DFT results

One Cl2 molecule in GeS2 in the amorphous state (transition state at a single cell's bottleneck: centre to nearest atom of the empty glass 2.29 Å, shortest guest–glass separation Cl···S 2.82 Å) was studied in r²SCAN+rVV10 (remark: a learned potential made the glass; for the intact gas, which may also react with the glass), where its QTAIM charge of the molecule equals -0.15 e, its separation of the bonded atoms in the molecule equals 2.016 Å, its maximum displacement d_max of any glass atom equals 0.68 Å and its glass strain energy equals 0.74 eV.
Within r²SCAN+rVV10, one NH3 molecule in amorphous As2Se3 (at one cell's lowest site, centred 2.56 Å from the nearest atom of the undisturbed glass, closest contact N to As 2.50 Å, at rest) (remark: a learned potential made the glass) is found to have a QTAIM charge of the molecule of 0.08 e, a maximum intramolecular bond length d_max of 1.023 Å, a maximum displacement d_max of any glass atom of 0.42 Å and a glass strain energy of 0.15 eV.
Within r²SCAN+rVV10, one CO2 molecule in borosilicate glass with an atomic ratio B:Si = 4:15 (modeled as Si30B8O72) (at one cell's bottleneck, in a ring of 6 Si, 2 B and 8 O atoms, centred 1.98 Å from the nearest atom of the undisturbed glass, closest contact C to O 2.32 Å, at the transition state) (remark: the glass is a bond-switching model) is found to have a QTAIM charge of the molecule of -0.05 e, a maximum intramolecular bond length d_max of 1.170 Å, a maximum displacement d_max of any glass atom of 0.58 Å and a glass strain energy of 0.54 eV.